Calculated properties

Task: estimate the revPBE+D3(BJ) result for Ga$_{4}$Sb$_{3}$P (space group #215) (remark: doubtful: it includes the strain energy of another functional's geometry).
Answer: formation energy -0.10 eV per atom